{"formula": "tetragonal NaMgAs", "sg": "P4/nmm", "case": "germanium at the arsenic position (Ge_As), 1/8 substitution", "xc": "GGA-PBE", "lattice constant a [Å]": 4.396, "lattice constant c [Å]": 7.297, "mean distance from the doped site to its 9 nearest neighbours [Å]": 3.000, "change in volume per atom [%]": 0.439}
{"formula": "tetragonal Bi₂O₂Te (bismuth oxytelluride)", "sg": "I4/mmm", "case": "(101) surface, 11.5 Å thick film", "xc": "PBE+D3(BJ)", "ionization potential [eV]": 3.96}
{"formula": "Sn4S5Se2Te", "sg": "Cm", "xc": "PBE0@PBE", "calculated widest gap near the Fermi level [eV]": 1.389, "calculated gap between filled and empty levels [eV]": 1.389}
{"formula": "TaNbC2", "sg": "Pmm2", "xc": "GGA-PBE", "density of states within about 0.4 eV of the Fermi level [states/eV per atom]": 0.759}
{"formula": "KAuO2", "sg": "P21/c", "xc": "GGA-PBE", "transverse speed of sound in a polycrystal [km/s]": 1.974, "elastic Debye temperature [K]": 258.5}
{"formula": "cubic RhAl₂", "sg": "Fm-3m", "case": "silicon at the aluminum position (Si_Al), 1/16 substitution", "xc": "MACE-MPA-0 (machine-learned potential)", "substitution energy [eV]": 0.05}
{"formula": "WMoTe3S", "case": "sheet", "xc": "GGA-PBEsol", "remark": "doubtful", "ionization potential [eV]": 4.67}
{"formula": "cubic Mg₂AuCd", "sg": "Fm-3m", "case": "(110) surface, 4.7 Å thick film", "xc": "RPBE", "remark": "doubtful: it includes the strain energy of another functional's geometry", "surface energy [J/m²]": 0.48}